DFT results

PBE+D3(BJ) run on θ-Al2Cu [I4/mcm, tetragonal] (remark: doubtful: it includes the strain energy of another functional's geometry) finished: formation energy per atom = -0.14 eV/atom [measured: formation enthalpy = -9.75 kcal/mol (298 K)]